DFT results

crystal; symmetry; system; method; remark; result
PtCoNi2Al4; P4mm, No. 99; -; SevenNet-l3i5 (machine-learned potential); -; formation energy from the elements -0.74 eV atom⁻¹
TiS3; P2_1/m, No. 11; 2D sheet, 2 layers; rev-vdW-DF2; -; EA 5.32 eV
Sc2GaN3; I4/mmm; (001) surface, 19.7 Å film; LDA; -; calculated bandgap energy 0.15 eV
PbSnSe2; P1, No. 1; neutral Se monovacancy (VSe) (site 4 of 6), 24-atom cell; r2SCAN; -; calculated E_gap (HOMO-LUMO) 0.000 eV
NiPt3GeSi3; Pm, No. 6; -; revTPSS; doubtful: it includes the strain energy of another functional's geometry; mixing enthalpy with respect to Pm Pt4GeSi3 and Pm Ni4GeSi3 5.286 meV atom⁻¹
(110) NbW2CrP2 surface; P4mm, No. 99; 6.8 Å film; r2SCAN; doubtful; E_vac − EF 4.69 eV
InGa3Al2Sb6; P3m1, No. 156; neutral Sb monovacancy (VSb) (next to 1 Al and 3 Ga), 36-atom cell, from the pure elements; PBEsol; doubtful; E_form 2.64 eV
(11-20) CaAl2PbSi surface; P3m1, No. 156; 8.7 Å film; PBE+D3(BJ); doubtful: it includes the strain energy of another functional's geometry; surface energy σ 0.80 J m⁻²
ordered MoSe1.5Te0.5; P3m1, No. 156; neutral Mo-on-Se antisite defect (MoSe) (site 1 of 3), 24-atom cell; rev-vdW-DF2; -; "total magnetization of the cell 2 μ_B; largest atomic spin magnetic moment 1.424 μ_B"
TaNb3; Fm-3m; -; PBE; -; "theoretical density 10.52 g/cm^3; average nearest-neighbor distance 2.867 Å; unit-cell edge length a 6.621 Å; average distance from Nb to its 8 nearest neighbors 2.867 Å; average distance from Ta to its 8 nearest neighbors 2.867 Å"
PbI2; P6_3mc, No. 186; neutral I monovacancy (VI) (site 3 of 4), 36-atom cell, Pb-rich; PBE+D3(BJ); -; E_form 1.34 eV
GeSb2SeTe3; -; 2D sheet; LDA; doubtful; ionisation energy 4.35 eV
(001) Ta2Nb2Mo2C3 surface; C2/m, No. 12; 20.9 Å film; PBEsol; -; "average nearest-neighbor distance 2.134 Å; slab thickness between the outermost nuclei 18.82 Å; minimum interatomic distance 2.115 Å"
La2Zn6Sn3; P-62m, No. 189; -; r2SCAN; -; volume 22.0 Å³/atom
CoAgAl4; R-3m, No. 166; Co-site Zn (ZnCo), 1 in 4; PBE; -; energy of substitution 0.94 eV
Pt2Pd3; Immm, No. 71; -; MACE-MPA-0 (machine-learned potential); -; formation energy from the elements -0.03 eV atom⁻¹